Calculations on As on La's site in rhombohedral LaAlO3 (R-3c) with DFT-r2SCAN yield a distance from the As atom to its nearest neighbour, O (charge -2) of 1.97 Å and a displacement of the As atom from the lattice site (charge -2) of 0.68 Å.